r2SCAN+U run on AgNi(SO4)2 in P-1, No. 2, T = 300 K finished: heat-capacity-weighted anharmonic phonon linewidth as a percentage of frequency = 4.1